amorphous SiO2 with 4.1 OH per nm², bis(ethylbenzene)molybdenum adsorbed on a full inhibitor layer of bis(dimethylamino)dimethylsilane (bound by SiMe2(NMe2)2 + H* → SiC4H12N* + C2H7N; 2.1 per nm²), 1.45 nm² cell, gas at 10 Pa by transition-state theory on ωB97M-V//r2SCAN+rVV10 (remark: not checked against measurements; one patch of a glass that a learned potential made; the slab has a lower form; with estimated vibrations) => log10 of the equilibrium fractional coverage by the intact molecule, ignoring reactions (250 °C) -5.7